According to transition-state theory on r²SCAN+rVV10 (no better than guessing on published processes), the initial uptake of Mo(CO)6 with no inhibitor on bare Mo(110) vs. a-SiO$_2$ (4.1 OH/nm²) (P$_{prec}$ = 10 Pa) (remark: this method missed its lab check on sticking probabilities; first steps on ideal surfaces, not a film's selectivity; one patch of a glass that a learned potential made; the slab has a lower form; this approach missed its lab check on selectivity; uptake on Mo(110) may be too high) has a log10 of the uptake rate ratio of Mo(110) to SiO$_2$ at 150 °C of 9.9, a log10 of the uptake rate ratio of Mo(110) to SiO$_2$ at 250 °C of 8.8 and a log10 of the uptake rate ratio of Mo(110) to SiO$_2$ at 350 °C of 8.1.